Calculated properties

Calculations on a 2D sheet of Hf4S12TiZr with PET-MAD-S 1.6 (machine-learned potential) yield an energy of mixing from ZrHf2S6 and TiHf2S6 as such sheets of 2.508 meV/atom.